First-principles data

trigonal In3GaSe3S (P3m1), Si atom occupying a Ga lattice site, sublattice concentration 1/4 | LDA (remark: doubtful: it includes the strain energy of another functional's geometry) | energy of substitution 1.49 eV
tetragonal Au3CuIn2 (P4mm), Ag atom occupying an Au lattice site (next to 1 Au, 4 Cu and 5 In), sublattice concentration 1/12 | PBEsol | energy of substitution 0.33 eV
AlCu (R-3m), Ag substituting for Cu, 1 in 16 | PET-OMat-S (machine-learned potential) | energy of substitution 0.34 eV
NaCl-type protactinium mononitride, Ta atom occupying a Pa lattice site, sublattice concentration 1/27 | r²SCAN | energy of substitution 1.79 eV
cubic hafnium(IV) silicate (F-43m), Bi atom occupying a Hf lattice site, sublattice concentration 1/4 | LDA (remark: doubtful: it includes the strain energy of another functional's geometry) | energy of substitution 8.53 eV
hexagonal InAlO3 (P6_3/mmc), Ge atom occupying an Al lattice site, sublattice concentration 1/6 | PBE+D3(BJ) (remark: doubtful: it includes the strain energy of another functional's geometry) | energy of substitution 4.92 eV
hexagonal TaWS2Se2 (P-6m2), Sc atom occupying a Ta lattice site, sublattice concentration 1/4 | PET-OMAD-S (machine-learned potential) (remark: doubtful: it includes the strain energy of another functional's geometry) | energy of substitution -0.37 eV
TaSiC2 (P3m1), P substituting for C (site 4 of 6), 1 in 18 | PBE | energy of substitution -0.37 eV
orthorhombic TiRu3O8 (Cmmm), Cl atom occupying an O lattice site (site 3 of 3), sublattice concentration 1/16 | PBE (remark: doubtful: it includes the strain energy of another functional's geometry) | energy of substitution 2.38 eV
C3Si (P3m1), In substituting for Si, 1 in 9 | PBEsol | energy of substitution 5.54 eV
monoclinic TiPt3Si4 (Pm), Ge atom occupying a Si lattice site (site 2 of 4), sublattice concentration 1/16 | PBE | energy of substitution 0.28 eV
trigonal ordered PtS0.75Se1.25 (P3m1), P atom occupying a S lattice site (site 1 of 3), sublattice concentration 1/9 | rev-vdW-DF2 | energy of substitution 0.08 eV